crystal & symmetry & functional & calculated smallest direct band-gap energy E_g,dir [eV] \\
\hline
dolomite calcium magnesium carbonate & R3̄ & HSE06 hybrid DFT & 7.73 \\